First-principles data

In$_{2}$B$_{4}$PSb$_{5}$ [Cm] by PET-OMat-S (machine-learned potential) => formation energy 0.35 eV/atom
Mo$_{7}$Ni$_{3}$ [C2/m] by DFT-HSE06 (remark: doubtful: it includes the strain energy of another functional's geometry) => formation energy 0.23 eV/atom
C$_{14}$H$_{4}$O$_{12}$ [P$\bar{1}$] by HSE06+D3(BJ) (remark: doubtful: it includes the strain energy of another functional's geometry) => formation energy -0.20 eV/atom
Sc$_{6}$CN$_{2}$ [C2/m] by vdW-DF3-opt1 => formation energy -1.19 eV/atom
KMgBiI$_{6}$ [P312] by PBEsol+D3(BJ) (remark: doubtful: it includes the strain energy of another functional's geometry) => formation energy -1.22 eV/atom
Y4BiS3 [I4/mmm] by PET-OMat-S (machine-learned potential) => formation energy -1.60 eV/atom
HfZnBi [I4/mmm] by r2SCAN-L => formation energy -0.15 eV/atom
Cd$_{2}$HgZnSe$_{4}$ [Pm] by MACE-MPA-0 (machine-learned potential) => formation energy -0.54 eV/atom
CsTiI$_{3}$ [P6$_{3}$/mmc] by MS-PBEl (remark: doubtful: it includes the strain energy of another functional's geometry) => formation energy -1.11 eV/atom
BaCo$_{6}$As$_{2}$ [P4/mmm] by PET-OMat-S (machine-learned potential) => formation energy -0.22 eV/atom
Pb$_{2}$SSe [R$\bar{3}$m] by DFT-r2SCAN => formation energy -0.68 eV/atom
Cr$_{3}$PtN [P$\bar{4}$m2] by DFT-r2SCAN => formation energy -0.52 eV/atom
Ag$_{5}$SbSe$_{4}$ [C2/m] by SOGGA => formation energy -0.02 eV/atom
Y$_{5}$La$_{3}$Sb$_{8}$ [R$\bar{3}$m] by DFT-r2SCAN => formation energy -1.45 eV/atom
CaTiN2 [I41/amd] by DFT-PBEsol => formation energy -1.35 eV/atom
Cr$_{2}$TiW$_{2}$N$_{5}$ [P3m1], ordering with P3m1 symmetry, 5% of pairs unlike by DFT-PBEsol => formation energy -0.81 eV/atom